Simulation summary

Co3Cu5 (space group P2/m)
functional: PBE
⟨d⟩ from the Co site to its 12 NNs: 2.537 Å

CoAgCu2 (space group P2)
functional: PBEsol
⟨d⟩ from the Co site to its 12 NNs: 2.603 Å

CoRh (space group C2/m)
functional: PBE
⟨d⟩ from the Co site to its 12 NNs: 2.608 Å

PdAg3Co2Sn2 (space group Pm)
functional: PBE
⟨d⟩ from the Co site to its 12 NNs: 2.859 Å